- Au$_2$RuO$_5$ (space group Pnnm): r²SCAN theoretical density 8.79 g/cm3, energy above the lowest-energy combination of other phases 110 meV/atom, cohesive energy of the solid 3.85 eV per atom
- ScAs3Se6 (space group P-1): r²SCAN+rVV10 theoretical density 4.85 g/cm3, energy above the lowest-energy combination of other phases 83 meV/atom, cohesive energy of the solid 3.47 eV per atom